First-principles data

| Formula | Space group | System | Functional | Total magnetic moment per cell [μB] | Maximum local spin moment [μB] |
|---|---|---|---|---|---|
| HfO2 | Pca21 | N substituting for O (3-fold site), 12.5% N | AM05 | 1 | 0.597 |